Simulation summary

Crystal; Space group; System; Functional; Energy of formation [eV]
Nb2InC MAX phase; P63/mmc; neutral C-on-In antisite, 32-atom cell, from the pure elements; PET-MAD-S 1.6 (machine-learned potential); 3.45
GaAl5P6; C222; v_P[0] center (next to 3 Al and 1 Ga), pure-element reservoirs, 24-atom supercell; SevenNet-0+D3(BJ) (machine-learned potential); 3.51
rock salt niobium carbide; -; v_Nb[0] center, Nb-rich case, periodic cell with 54 atoms; DFT-r2SCAN; 4.09
Ti2CN; R-3m; v_Ti[0] center, pure-element reservoirs, 28-atom supercell; DFT-PBEsol; 6.14